## cubic rubidium hexafluorogermanate
SevenNet-0 (machine-learned potential) results
formation enthalpy: -2.7 eV/atom

## MoSTe [Pm], Bi on the Te site (site 2 of 4), doped with 12.5% bismuth
r2SCAN+D3(BJ) results
lattice constant a: 6.067 Å
lattice constant b: 3.295 Å
lattice parameter c: 13.18 Å
average distance from the impurity site to the 3 nearest atoms: 2.854 Å
ΔV/V (per-atom volumes): -0.322 %